DFT results

KHgPS4 (I-4)
functional: WC
computed band gap: 2.06 eV

NaBeAs (P63/mmc), under biaxial strain of +2% in the (10-10) plane
functional: PBEsol
remark: doubtful
static dielectric constant κ: 12.8

Li2PbSnS2Se2 (P-42m), P2 order with 67% unlike pairs
functional: PBEsol
remark: doubtful
direction-averaged hole mass m_h (harmonic mean): 0.602 m0

B5PAs3Sb (R3m), under biaxial strain of +0.5% in the (0001) plane
functional: PBEsol
direction-averaged hole mass m_h (harmonic mean): 0.288 m0
E(ε) − E(0): 0.726 meV atom⁻¹
average in-plane normal stress (+ tensile, − compressive): 1.706 GPa

V4Pd4AgAu3 (C2)
functional: PBEsol
remark: doubtful
ΔH_f: -0.15 eV/atom

DyRu2Si2 (I4/mmm)
functional: PBEsol+SOC
computed band gap: 0.00 eV

Ba3HfZr2As6 (C2/m), fixed Ba3HfZr2P6 cell
functional: PBEsol
density of states within about 0.4 eV of the Fermi energy: 0.231 states/eV per atom
modulus of rigidity (Hill average): 43.99 GPa
E_VRH: 114.3 GPa
Poisson's ratio ν_H in the Hill approximation: 0.299
isotropic aggregate V_P: 4.644 km/s
transverse sound velocity v_t of the polycrystalline aggregate: 2.485 km/s

C8H18N2O4 (C2/m), external pressure of 4 GPa
functional: GW (G0W0 from r²SCAN)
computed lowest direct band-gap energy E_dir: 7.832 eV